Computed values

With DFT (r2SCAN), we obtain for B2 ScAg an average imaginary part of the interband relative permittivity (800–2500 nm) of 15.

With r²SCAN+rVV10, we obtain for KCeI4 (space group C2/m) a conduction-band effective mass of 27.00 mₑ.

With DFT (r2SCAN), we obtain for Co3Pt (space group Cmmm) a bare conduction-electron plasma energy Ep of 6.39 eV, a minimum principal-axis bare plasma energy ħω_p,min of 5.98 eV, a lowest volume plasmon energy Ep of 23.48 eV, a −Re(ε)/Im(ε) at a wavelength of 633 nm of 0.35, a solar absorptance of an opaque sample of 30 % and a visible light transmittance of a 10 nm film of 18 %.

Calculations on LaPd2Zn2 (space group No. 139) with DFT (r2SCAN) yield a Pd NQCC (absolute value) of 110 MHz, a highest ν_NQR(Pd) of 33.1 MHz, a main component Vzz of the EFG tensor at Zn of -0.44 ×10²¹ V/m², a (Vxx − Vyy)/Vzz at the Zn site of 0.00, a Zn NQCC (absolute value) of 1.29 MHz and a highest ν_NQR(Zn) of 0.388 MHz.

Calculations on C6H8O4 (space group No. 2) with hybrid DFT (HSE06) yield a calculated Eg^dir of 4.64 eV and a bandgap calculated with spin–orbit coupling (SOC) of 4.64 eV.

Calculations on RbHTeOF4 (space group No. 15) with DFT (r2SCAN) yield an average Rb Bader charge of 0.93 e, an average H Bader charge of 0.65 e, an average Te Bader charge of 2.68 e, an average O Bader charge of -1.22 e and an average F Bader charge of -0.76 e.

Calculations on CoSn2O5 (space group No. 63) with r²SCAN+U yield an elastic stiffness constant C44 of 65.8 GPa, an elastic stiffness constant C55 of 65.0 GPa and an elastic stiffness constant C66 of 35.3 GPa.

Calculations on Sc4Zn3Ge (space group R-3m) with DFT (r2SCAN) yield an average imaginary part of the interband relative permittivity (800–2500 nm) of 23.